CsMnF4 (P4/mmm) by r²SCAN+U => total magnetic moment per atom 0.0 μ_B/atom
Zn2Ni3GaO8 (R3m) by r²SCAN => total magnetic moment per atom 0.2 μ_B/atom
Ra3IBr5 (Imm2) by r²SCAN+rVV10 => total magnetic moment per atom 0.0 μ_B/atom
YGaCl (P-3m1) by r²SCAN+rVV10 => total magnetic moment per atom 0.0 μ_B/atom